Simulation summary

Compound, Method, Remark, Result
the reaction SiHI3* → SiHI2* + I* on Si-terminated Mo3Si(110), rev-vdW-DF2, it probably has a faster way to split, "stretched I-Si bond length in the TS geometry (bond breaking) 5.29 Å; ν_imag of the transition state (magnitude, slab frozen) 14 cm⁻¹; q_ads(TS), net Bader charge -0.74 e; E_ZPE(TS) − E_ZPE(IS) 0.00 eV"
"conversion of cyclo[CH(SiI3)CHCHCHCH]* to cyclo[CH(SiI2)CHCHCHCH]* + I* over RhSi(011) (MnP prototype, Si-terminated, axes b < a < c)", rev-vdW-DF2, "the barrier may be too low, as DFT didn't follow the whole path", "stretched I-Si bond length in the TS geometry (bond breaking) 3.46 Å; ν_imag of the transition state (magnitude, slab frozen) 11 cm⁻¹; q_ads(TS), net Bader charge -1.53 e; E_ZPE(TS) − E_ZPE(IS) -0.04 eV"
"transfer of one I atom from adsorbed cyclo[CH(SiI)CHCHCHCH] to the surface, giving cyclo[CH(Si)CHCHCHCH]*, on the silicon-terminated (10-12) facet of NbSi2", rev-vdW-DF2, -, "stretched I-Si bond length in the TS geometry (bond breaking) 3.04 Å; ν_imag of the transition state (magnitude, slab frozen) 62 cm⁻¹; q_ads(TS), net Bader charge -0.29 e; E_ZPE(TS) − E_ZPE(IS) -0.01 eV"
"transfer of one I atom from adsorbed cyclo[CH(SiI2)CHCHCHCH] to the surface, giving cyclo[CH(SiI)CHCHCHCH]*, on the silicon-terminated (111) facet of CoSi2", rev-vdW-DF2, the saddle has no imaginary mode on a rigid slab, "stretched I-Si bond length in the TS geometry (bond breaking) 2.74 Å; q_ads(TS), net Bader charge -1.06 e; E_ZPE(TS) − E_ZPE(IS) -0.02 eV"
elementary step SiI3* + * → SiI2* + I* on tetragonal WSi2(112) with Si termination, rev-vdW-DF2, -, "stretched I-Si bond length in the TS geometry (bond breaking) 3.18 Å; ν_imag of the transition state (magnitude, slab frozen) 84 cm⁻¹; q_ads(TS), net Bader charge -0.48 e; E_ZPE(TS) − E_ZPE(IS) -0.03 eV"